DFT results

We ran DFT (PBEsol) on the band of the rock of CH3 bonded to Si (mixed with the antisymmetric Si-C stretch of CH3 bonded to Si; the 2nd highest in wavenumber of 3 such; 2 modes per cell) at the reacting site before the step O-SiMe3* + WF6 → O-WF5* + SiMe3F (earlier: SiMe3(NMe2) binds at O-H and loses NMe2 as HNMe2) on low-cristobalite SiO2(101) (single-silanol coverage: 4.9 nm⁻²) (1.6 nm² cell) (remark: not checked against measurements) and found that its per-cell infrared absorption intensity for light polarized normal to the surface is 0.3 km/mol.